DFT results

Crystal, Functional, Remark, Thermochemical threshold energy at 0 K [eV]
RuO₂F⁻ formation by electron attachment to gas-phase RuO₃F with loss of a neutral oxygen atom, PBE0-D3(BJ)//ωB97X-D3(BJ), not checked against measurements, 0.20